DFT results

Calculations on GaPtSm [No. 62] with DFT-r2SCAN (remark: metallic, and in good metals electrons carry most of the heat) yield a ratio of bulk to shear moduli (K/G) of 3.79, a speed of sound (longitudinal) of 3.70 km/s, a transverse elastic wave velocity v_t of 1.64 km/s, a Debye-averaged speed of sound of 1.85 km/s, a T_D of 202 K and a minimum lattice thermal conductivity κ_min of 0.52 W/m-K.